Crystal  Space group  Theory  Result
TaCo2B3  Pnma  r2SCAN meta-GGA  mean Ta Bader volume 11.1 Å^3; mean Co Bader volume 9.5 Å^3; mean B Bader volume 7.7 Å^3
MgRuIr6  P4/mmm  r2SCAN meta-GGA  mean Mg Bader volume 4.6 Å^3; mean Ru Bader volume 12.2 Å^3; mean Ir Bader volume 16.2 Å^3
NiThI  C2/m  r2SCAN+rVV10  mean Ni Bader volume 17.1 Å^3; mean Th Bader volume 24.1 Å^3; mean I Bader volume 44.4 Å^3
SrAu3Sb  Cmcm  r2SCAN+rVV10  mean Sr Bader volume 19.8 Å^3; mean Au Bader volume 24.8 Å^3; mean Sb Bader volume 25.2 Å^3
BaSr2Zn2  C2/c  r2SCAN meta-GGA  mean Ba Bader volume 37.7 Å^3; mean Sr Bader volume 37.6 Å^3; mean Zn Bader volume 41.4 Å^3
Ta3Ni4  I4/mmm  r2SCAN meta-GGA  mean Ta Bader volume 14.5 Å^3; mean Ni Bader volume 13.0 Å^3
Ca2RhSi  R3m  r2SCAN+rVV10  mean Ca Bader volume 26.9 Å^3; mean Rh Bader volume 33.7 Å^3; mean Si Bader volume 22.4 Å^3
uranyl divanadate (U2V2O11)  P21/c  r2SCAN meta-GGA  mean U Bader volume 15.1 Å^3; mean V Bader volume 7.8 Å^3; mean O Bader volume 17.1 Å^3
Li2BiPuS4  P2/m  r2SCAN meta-GGA  mean Li Bader volume 4.1 Å^3; mean Bi Bader volume 21.2 Å^3; mean Pu Bader volume 20.1 Å^3; mean S Bader volume 30.8 Å^3
Hf4SbAs2P  P-6m2  r2SCAN meta-GGA  mean Hf Bader volume 14.4 Å^3; mean Sb Bader volume 30.4 Å^3; mean As Bader volume 24.8 Å^3; mean P Bader volume 24.6 Å^3
nickel manganite (NiMn2O4)  P1  r2SCAN+U  mean Ni Bader volume 9.4 Å^3; mean Mn Bader volume 8.9 Å^3; mean O Bader volume 11.9 Å^3
Ta4GeC2N  P-6m2  r2SCAN meta-GGA  mean Ta Bader volume 11.9 Å^3; mean Ge Bader volume 19.0 Å^3; mean C Bader volume 11.1 Å^3; mean N Bader volume 12.1 Å^3
Sc6BSe5  C2/m  r2SCAN meta-GGA  mean Sc Bader volume 11.3 Å^3; mean B Bader volume 22.7 Å^3; mean Se Bader volume 29.1 Å^3
LaFeGa  C2/m  r2SCAN meta-GGA  mean La Bader volume 24.2 Å^3; mean Fe Bader volume 17.4 Å^3; mean Ga Bader volume 23.2 Å^3
Ni3PtO2(BO3)2  C2/m  r2SCAN+U  mean Ni Bader volume 8.8 Å^3; mean Pt Bader volume 12.3 Å^3; mean B Bader volume 1.6 Å^3; mean O Bader volume 11.6 Å^3
Zr3Rh4  R-3  r2SCAN meta-GGA  mean Zr Bader volume 13.0 Å^3; mean Rh Bader volume 20.1 Å^3